Crystal  Space group  Case  Theory  Remark  Formation energy [eV]
In3Al3N4As2  Cm  neutral point defect V_N (next to 3 Al), 36-site supercell, all Δμ = 0 relative to the elemental phases  r2SCAN+D4  -  0.75
HfTi5C3N3  P4mm  neutral point defect V_Hf, 48-site supercell, all Δμ = 0 relative to the elemental phases  DFT (r2SCAN)  -  6.09
Ba2CuGa7  P4mm  neutral Ga vacancy (site 3 of 5), 30-atom cell, from the pure elements  PET-OMAD-S (machine-learned potential)  -  1.17
IrAgCu6  P4/mmm  neutral point defect V_Ag, 32-site supercell, all Δμ = 0 relative to the elemental phases  SevenNet-0 (machine-learned potential)  -  0.80
YAgSeTe  Cmm2  neutral Y vacancy (next to 4 Se and 2 Te), 32-atom cell, from the pure elements  PET-OMat-S+D3(BJ) (machine-learned potential)  -  5.95
HfTa3C4  Cmmm  neutral point defect V_Ta (site 1 of 2), 32-site supercell, all Δμ = 0 relative to the elemental phases  TM  doubtful: it includes the strain energy of another functional's geometry  5.15
Sc2HfPt9  P4/mmm  neutral point defect Hf_Sc, 24-site supercell, all Δμ = 0 relative to the elemental phases  DFT-PBEsol  -  -0.36
Ti10CuSb5  C2  neutral point defect Cu_Ti (6-fold site), 32-site supercell, all Δμ = 0 relative to the elemental phases  r2SCAN+SOC  doubtful: it includes the strain energy of another functional's geometry  1.47